Simulation summary

At the vdW-DF2 level, HNEtMe adsorbed on bare Ir(111) (coverage 0.98 per nm², intact) shows a shortest bond from adsorbate N to surface Ir of 2.32 Å.